First-principles data

[r²SCAN+D3(BJ)] C₆H₄ClNO (P2₁, no. 4): hole eff. mass (directional harmonic avg.) = 3.186 m0
[WC] Al₃PAs₂ (I-4m2, no. 119): hole eff. mass (directional harmonic avg.) = 0.263 m0
[r²SCAN+rVV10] LaScAl2O6 (P4/mmm): hole eff. mass (directional harmonic avg.) = 0.853 m0
[r²SCAN+rVV10] Sn8TeSe7 (Cm), on the lattice of Sn8TeS7: hole eff. mass (directional harmonic avg.) = 0.212 m0
[DFT-PBEsol] CaBi₂TiO₆ (P-6m2, no. 187) (remark: doubtful: the gap is so narrow that the bands may be inverted): hole eff. mass (directional harmonic avg.) = 6.543 m0
[DFT-PBEsol] orthorhombic BeSiN2 (Pna21), +0.75% biaxial strain in the (001) plane: hole eff. mass (directional harmonic avg.) = 0.737 m0, E_strained − E_unstrained = 1.593 meV per atom, average in-plane stress (σxx + σyy)/2 (tensile > 0) = 4.211 GPa
[DFT-PBEsol] Cd₃Zn₃SeTe₅ (P3m1, no. 156) (remark: doubtful: the gap is so narrow that the bands may be inverted): hole eff. mass (directional harmonic avg.) = 0.170 m0
[DFT-PBEsol] RbLiTiF₆ (P312, no. 149) (remark: doubtful): hole eff. mass (directional harmonic avg.) = 6.099 m0